DFT results

At the r2SCAN+rVV10 level, the band of the symmetric Zn-F stretch of F bonded to two Zn (4 modes per cell) on fluorinated wurtzite ZnO(10-10), with 11.9 F per nm² (simulation cell of 1.3 nm²) (remark: such values missed their lab check in r2SCAN+rVV10) shows a harmonic wavenumber of the band's lowest mode of 407 cm-1 and a harmonic wavenumber of the band's highest mode of 439 cm-1.
According to ωB97M-V//ωB97X-D3(BJ), gaseous Cr(CO)4(PH3) (name: tetracarbonyl(phosphine)chromium) (remark: not checked against measurements) has a vertical electron affinity of 1.26 eV, an adiabatic electron affinity of 1.49 eV and an anion vertical detachment energy of 1.86 eV.
According to B3LYP-D4/C-PCM, the third intermediate in the aqueous cleavage of the Si-N bond of SiF2-NH in the ring SiF2NH(SiH2NH) (a cluster model of silicon nitride) by water (helped by H3PO4) (3 further explicit waters, etchant at 1 mol/L, associative path; at this point: adduct) has a Si-N distance (bond to the leaving group) of 1.786 Å.
According to optB88-vdW//rev-vdW-DF2, breakdown of Hf(NH3)Cl3 already adsorbed on Hf/N-terminated HfN(100) into HfCl3* and NH3* (remark: this method puts whole depositions too far uphill) has a reaction energy (each species adsorbed separately) of 0.16 eV.
At the PBEsol on r2SCAN geometries level, an Mg atom inserted into amorphous Ru46W28N26 (geometry-optimized from the largest cavities, site average) (remark: not checked against measurements; a learned potential made the glass; the glass settled further at some sites) shows a solution energy (against bulk Mg) of -0.64 eV.
At the r2SCAN+rVV10 level, the band of the antisymmetric Si-N stretch of N bonded to Hf and two Si (one mode per cell) at the reacting site after the step N-HfCl2(NH2)* + NH3 → N-HfCl(NH2)2* + HCl (earlier: HfCl4 binds at N-H and loses Cl as HCl, then NH3 replaces the grafted group's Cl with NH2, releasing HCl) on β-Si3N4(0001) with NH2 and NH coverages of 6.0 and 6.0 nm⁻² (simulation cell of 1.5 nm²) (remark: the product may have lower forms) shows a mean length of the stretching bonds of 1.689 Å, a Cartesian force constant between the bond's two atoms (along the bond) of 21.3 eV/Å² and a share of the named motion in the band of 66 %.
According to r2SCAN-D4/SMD//B3LYP-D4, the aqueous cleavage of the Si-N bond of Si(OH)3-NHSiH3 (a cluster model of silicon nitride) by water (1 further explicit water, in pure water, associative path) (remark: this method missed its lab check; ωB97M-V's Si-N barriers are far below those from measured etch rates) has a Gibbs energy barrier at 25 °C (largest rise from the reactants or any minimum reached first) of 80.8 kJ/mol and a log10 of the Eyring rate per bond in s⁻¹ (25 °C, in pure water) of -1.4.
According to LAK on r2SCAN geometries, an O atom (bonded to 3 Ga; 3.08 Å from the defect) at an O vacancy (charge +2; the missing O was bonded to 2 Ga and 1 Zn; nearest metals Zn at 1.8 Å, Ga at 2.1 Å, Ga at 2.6 Å, Zn at 3.0 Å and Ga at 3.3 Å) in a-GaZnO (Ga:Zn = 2:1) (remark: such values missed their lab check; a learned potential made the glass) has a quadrupole coupling C_Q of ¹⁷O of 6.00 MHz.
At the HSE06-D3(BJ) on r2SCAN+rVV10 geometries level, a 4-layer stack of GaSe in AbbA BccB CbbC BccB stacking (sites lettered from the bottom, anions in capitals) (remark: not checked against measurements) shows an electrostatic potential step (vacuum above minus below) of -17.0 mV and an out-of-plane 2D polarization (positive upward) of -0.151 pC/m.
At the r2SCAN molecular dynamics level, one impact of a neutral 50 eV Ar atom on H-Si(100)(2×1) with one Si-H bond on each dimer atom (normal incidence, b(H) = 0.35 Å and b(Si) = 0.28 Å, with H 1.4 Å above the top and Si at it, Ts = 0 K, depth counted from the highest atom of the host, positive below) (remark: one trajectory, not a mean) shows a kinetic energy of the slab (at 0.8 fs) of 0.00 eV, a kinetic energy of the slab (at 5 fs) of 0.00 eV, a kinetic energy of the slab (at 9.2 fs) of 0.08 eV, a kinetic energy of the slab (at 13.5 fs) of 1.38 eV, a kinetic energy of the slab (at 18 fs) of 6.59 eV and a kinetic energy of the slab (at 23.1 fs) of 12.35 eV.
According to r2SCAN meta-GGA, Si_i in zinc-blende BN (at the lowest point of the migration energy curve) (remark: not checked against measurements) has a relaxation volume (charge 0) of 18.1 Å³.
At the HSE06 ΔSCF on r2SCAN+rVV10 geometries level, a C atom (bonded to 2 O, and to N of the surface) of intact adsorbed CO2 on bare GaN(10-10) (coverage 1.01 per nm²) (remark: not checked against measurements; less sure, as electrons probably drifted into a level that the hole pulls down) shows a core-level C 1s binding-energy shift (relative to C bonded to 2 O in gaseous CO2) of -3.93 eV.